Computed values

We ran ωB97X-D3(BJ) on gaseous LaCl2(OSiMe3)⁺ (doublet, cation of: dichloro(trimethylsiloxo)lanthanum) and found that its La partial atomic charge (Hirshfeld) is 1.08 e, its lowest Cl Hirshfeld atomic charge is -0.28 e, its Hirshfeld charge of the most positive chlorine atom is -0.27 e, its Hirshfeld charge on the OSiMe3 ligand is 0.47 e, its La Hirshfeld spin population is 0.00 and its Hirshfeld Nα − Nβ for each Cl atom is 0.00.
We ran ωB97X-D3(BJ) on gaseous La(SiMe3)Cl2 (name: dichloro(trimethylsilyl)lanthanum) and found that its La partial atomic charge (Hirshfeld) is 0.76 e, its trimethylsilyl ligand Hirshfeld charge is -0.07 e and its Hirshfeld charge on each Cl atom is -0.35 e.